gas-phase cleavage of the parent ion RhCl₃⁺ into the fragment ion RhCl₂⁺ and atomic Cl by ωB97M-V//ωB97X-D3(BJ) (remark: not checked against measurements; a ground state's spin is unsure) => energy change on dissociation at 0 K 1.97 eV
the product complex of the gas-phase reaction Al(CH3CH(CH3)O)(CH3)2 + SiCl(OSiH3)3 → Al(CH3)2Cl + Si(OSiH3)3(OCH(CH3)2), singlet; second reactant: a molecular model of a chloride; surface modeled: silica by ωB97X-D3(BJ) => Si–O distance (bond formed in the reaction) 1.68 Å, Mayer bond order of the new Si–O bond made by the reaction 0.94
clean ruthenium (0001) surface, reaction HfCl4 → HfCl3* + Cl* at a full inhibitor layer of methanesulfonic acid (bound by MeSO3H → CH3SO3* + ½ H2; 5.7 per nm²), 1.57 nm² periodic slab model by optB88-vdW//r2SCAN+rVV10 (remark: not checked against measurements; a product has no bond to the surface, and might desorb; includes a rearrangement of the surface; the inhibitors move aside, over an unknown barrier) => ΔE, separated reactants → adsorbed products -0.98 eV
C on Se's site in free-standing monolayer 1T-SnSe2 by r2SCAN+rVV10 (remark: depends on the cell's size; the same atoms are lower as another defect; a lower bound, as the guest's own compounds aren't counted; not checked against measurements) => formation energy of the defect in its neutral state, Sn-rich, with C from graphite 4.02 eV, formation energy of the defect in its neutral state, Se-rich, with C from graphite 4.58 eV
transition state for H penetration into the Pd(111) surface, 1.7 H atoms per nm², between the lowest-energy surface and subsurface (depth ≤ 2.15 Å) sites by rev-vdW-DF2 => H vib. freq. (fixed host, lower of 2 modes ⊥ to path) 1264 cm-1, upper transverse-mode frequency of hydrogen in the rigid-lattice approximation 1266 cm-1
substitutional nitrogen impurity (N_O) in amorphous In-Ga-Zn-O of composition In:Ga:Zn = 2:1:2, threefold O site in the pristine host, with Zn at 1.97 Å and In at 2.04 and 2.09 Å by HSE06 (relaxed in HSE06) (remark: a learned potential made the glass; not checked against measurements, and a related check on crystals missed; one site in one model) => donor level (+/0) below E<sub>c</sub> 0.79 eV, acceptor level (0/−) below E<sub>c</sub> 0.10 eV, transition level (+/−) above E<sub>v</sub> 2.00 eV, donor level (+/0) above E<sub>v</sub> 1.65 eV, acceptor level (0/−) above E<sub>v</sub> 2.34 eV
CH adlayer on the Si-terminated RhSi(011) surface (MnP-type structure, axes b < a < c), periodic surface cell of 1.58 square nanometres by rev-vdW-DF2 (remark: not checked against measurements) => average formation energy per adsorbate with respect to CH<sub>4</sub> and H<sub>2</sub> gases, 0.6 adsorbates/nm² 1.97 eV
In-Ga-Zn oxide (amorphous, 4:2:3 metal atomic ratio), O atom (bonded to 3 In and 1 Zn; 3.49 Å from the defect) at interstitial H (charge +1; as a hydroxyl; nearest metals Zn at 2.4 Å, In at 2.4 Å, In at 2.7 Å, In at 2.8 Å and In at 3.0 Å) by r²SCAN (remark: such values missed their lab check; a learned potential made the glass) => C_Q(¹⁷O) 3.21 MHz, quadrupole asymmetry parameter η 0.20
V_N near the Al<sub>0.25</sub>Ga<sub>0.75</sub>N/GaN(0001) interface, with the Al<sub>0.25</sub>Ga<sub>0.75</sub>N pseudomorphic, d = 4.2 Å from interface 1 into GaN, (0001) Ga-face of GaN abutting Al<sub>0.25</sub>Ga<sub>0.75</sub>N, NN: 4 Ga by HSE (remark: one site in one model; shallow levels aren't counted) => equilibrium trap charge state with the Fermi level at E<sub>v</sub> of GaN 3 e, q(E<sub>F</sub> = E<sub>CBM</sub>), GaN -1 e
wurtzite GaN, pair made of silicon replacing gallium and a missing gallium atom (Si<sub>Ga</sub>–V<sub>Ga</sub>), charge +1, spin 3/2, about C1 symmetry, nucleus: Ga with 4 N at 1.93 to 1.94 Å, 1.94 Å from the atom with the most spin by PBEsol on HSE06 geometries (remark: a state with opposed spins is lower; the ground state is unsure; the isotropic part lacks core polarization) => Fermi contact term for ⁶⁹Ga -29.3 MHz, b(⁶⁹Ga) (axial hf term, A∥ = a + 2b) 1.11 MHz
gaseous Ga(O)H, name: hydridooxogallium by PBE0-D3(BJ)//ωB97X-D3(BJ) (remark: not checked against measurements) => ionization energy without geometry relaxation 9.94 eV, adiabatic IP 9.71 eV, adiabatic electron affinity E<sub>ea</sub> 0.79 eV, negative-ion vertical detachment energy 1.71 eV
a-Al<sub>2</sub>O<sub>3</sub> slab with 7.2 surface OH per nm², reaction O-H* + Si3H8 → O-SiH2(SiH3)* + SiH4, 1.11 nm² periodic slab model by r2SCAN+rVV10 (remark: one patch of a glass that a learned potential made; other bonds change too; the slab has a lower form) => r(Si–O) for the bond formed, product structure 1.60 Å